According to transition-state theory on r²SCAN+rVV10 (no better than guessing on published processes), the initial uptake of triethylaluminium after the inhibitor (dimethylamino)trimethylsilane (100 Pa; a full layer wherever it stays) on bare W(110) versus amorphous Si<sub>3</sub>N<sub>4</sub> with 4.3 NH<sub>2</sub> and 4.3 NH per nm² (precursor pressure of 10 Pa) (remark: this method missed its lab check on sticking probabilities; first steps on ideal surfaces, not a film's selectivity; one patch of a glass that a learned potential made; the limits are for a further step that takes 1 s or no time; the slab has a lower form; this approach missed its lab check on selectivity; uptake on W(110) is rough) has a lower bound on log10 of the ratio of uptake rates, W(110) to Si<sub>3</sub>N<sub>4</sub>, at 350 °C of -7.3 and an upper limit of log10 of the uptake rate on W(110) over that on Si<sub>3</sub>N<sub>4</sub> at 350 °C of -5.2.